First-principles data

crystal; system; method; remark; stable defect charge at EF − EV = 0, with EV that of a-ZrO2 [e]; q at EF = E_CBM of amorphous ZrO2 [e]
H_i near the a-ZrO2/a-Al2O3 interface; 4.2 Å into the amorphous ZrO2 from interface 2, bonded to 1 O at charge +1, bonded to 2 Zr at charge -2; HSE06; "one site in one model; shallow levels aren't counted"; 1; -2